compound, space group, system, theory, remark, anisotropic ¹⁹³Ir hyperfine constant b (A∥ = a + 2b) [MHz]
alpha-Al2O3, No. 167, "Ir_Al, charge -2, spin 1, about C3 symmetry, nucleus: Ir with 6 O at 2.13 to 2.32 Å, part of the defect and with the most spin", HSE06, "transition-metal guests' couplings missed their lab check; this charge is never the stable one; the orbital term is left out, and may be large; the isotropic part lacks core polarization; in a test radical the isotropic part was over 25% off the all-electron value", -2.51
4H-SiC, -, "Ir_i, 4H polytype, charge +2, spin 1/2, about Cs symmetry, nucleus: Ir with 6 C at 2.17 to 2.36 Å and 5 Si at 2.18 to 2.63 Å, part of the defect and with the most spin", DD-PBE0 on HSE06 geometries, "transition-metal guests' couplings missed their lab check; this charge is never the stable one; sensitive to the k-mesh; the orbital term is left out, and may be large; the isotropic part lacks core polarization", 14.9